Calculated properties

| formula | symmetry | system | method | remark | result | measured |
|---|---|---|---|---|---|---|
| HgZnSeTe | R3m | -1.2% biaxial strain in the (0001) plane | r2SCAN0+D4 | - | calculated direct band gap 1.336 eV | - |
| tetragonal KYBiTaO6 | P4mm | - | DFT-PBE | - | mean atomic volume 17 Å3/atom | - |
| rhombohedral carbon | R-3 | - | DFT-PBE | - | calculated Eg 3.4 eV | C (diamond, Fd-3m): band gap 5.45 eV |
| hexagonal HfNbN2 | P-6m2 | cell parameters taken from TiNbN2 | optB88-vdW | - | density of electronic states g(E) within roughly 0.2 eV on either side of the Fermi level 0.361 states/eV per atom; average Fermi velocity 3.666 10⁵ m/s | - |
| tetragonal MgGa2GeN4 | I-4 | (001) plane strained biaxially by +1.5%, remaining dimensions unchanged | DFT-PBEsol | - | average distance from each atom to its closest neighbor 1.938 Å; minimum distance from Ge to its nearest neighbors 1.897 Å; distance from Ge to its farthest first-shell neighbor 1.897 Å | - |
| tetragonal Ti7C3N4 | I4mm | pressurized to 4.5 GPa | DFT-PBEsol | - | volume change -1.518 % | - |
| hexagonal diamond elemental silicon | - | - | DFT-PBEsol | - | minimum optical phonon frequency ω_min at the Γ point (imaginary modes negative) 93.47 cm^-1 | - |
| orthorhombic Fe2Mo2O7 | Fdd2 | - | PBE+U | - | lattice constant a 8.076 Å; cell parameter along the b axis 21.46 Å; lattice parameter c 7.098 Å | - |
| trigonal HgZnSe2 | P3m1 | - | DFT-PBEsol | - | mean atomic volume 26 Å3/atom | - |
| hexagonal AgLi2CuS2 | P-6m2 | - | MACE-MPA-0 (machine-learned potential) | - | mean atomic volume 17 Å3/atom | - |
| Sn4C3Ge | P-4m2 | - | DFT (r2SCAN) | - | density of electronic states g(E) within roughly 0.2 eV on either side of the Fermi level 0.086 states/eV per atom | - |
| rhombohedral Zn2TiSnO6 | R3 | uniaxially strained by +1.5% along [0001] | DFT-PBEsol | - | mean atomic volume 11 Å3/atom | - |
| cubic SrLa | Pm-3m | - | DFT (LDA) | - | enthalpy of formation 0.3 eV per atom | - |
| NaCl-type silver(I) chloride | - | +1.5% strain along [110], no Poisson relaxation | DFT-PBEsol | doubtful | mh* (harmonic average over directions) 0.656 m₀ | - |
| trigonal Ga5AlP6 | P3m1 | (0001) biaxial strain, ε = -0.5% | PET-OMat-S (machine-learned potential) | - | E_strain 0.550 meV/atom; ⟨σ∥⟩ (tension positive) -0.889 GPa | - |
| InGaN2 | P3m1 | - | DFT-PBE | - | Debye temperature (elastic) 456.7 K | - |
| monoclinic Cr2HfTiN4 | P2/m | - | TPSS | doubtful | density of electronic states g(E) within roughly 0.2 eV on either side of the Fermi level 0.244 states/eV per atom; spin polarisation near the Fermi level -78.31 %; largest local magnetic moment (spin contribution) 2.336 Bohr magnetons | - |
| hexagonal Al2Ta | P6/mmm | - | DFT (r2SCAN) | - | calculated Eg 0.0 eV | - |
| GaAlN2 | P3m1 | - | DFT (r2SCAN) | - | energy relative to the Pmn21 phase 4.91 meV/atom | - |
| hexagonal Ta2NbN3 | P-62m | [1-100], [11-20] shear strain component = +3% | PET-MAD-S 1.6 (machine-learned potential) | - | E_strain 4.852 meV/atom; shear stress σs 4.468 GPa | - |
| tetragonal La2YAlO6 | P4/mmm | - | DFT-PBE | - | calculated direct band gap 1.892 eV | - |
| La2CoAlO6 | P4/mmm | -1% biaxial strain in the (100) plane | DFT-PBE | - | mean atomic volume 11 Å3/atom | - |
| Hf3Si4N7 | Immm | - | DFT-PBE | - | density of electronic states g(E) within roughly 0.4 eV on either side of the Fermi level 0.272 states/eV per atom | - |
| monoclinic lanthanum orthotantalate | P2/c | [001], [010] shear strain component = +4.5% | DFT-PBE | doubtful | effective mass of electrons 1.79 m₀ | - |